Calculated properties

Compound & Space group & Case & Theory & Remark & Result \\
\hline
ruthenium aluminide & Pm$\bar{3}$m & sulfur at an interstitial site & DFT-r2SCAN & not checked against measurements; may not be converged with the cell's size & formation energy above that of the most favorable S site, at the Ru-rich extreme where the formation energy of a native defect falls to zero 2.96 eV; formation energy above that of the most favorable S site, at the Al-rich extreme where the formation energy of a native defect falls to zero 2.01 eV; formation energy relative to the most stable S site, at the midpoint of the chemical potential range 2.48 eV \\
Ru & P63/mmc & S on Ru's site & DFT-r2SCAN & not checked against measurements & ΔE$_f$ relative to the most stable S site 0.00 eV \\
gold & Fm$\bar{3}$m & sulfur at an interstitial site & RPBE & not checked against measurements; may not be converged with the cell's size & ΔE$_f$ relative to the most stable S site 0.84 eV \\
Ag & Fm-3m & S on Ag's site & DFT-PBEsol & not checked against measurements & ΔE$_f$ relative to the most stable S site 0.00 eV \\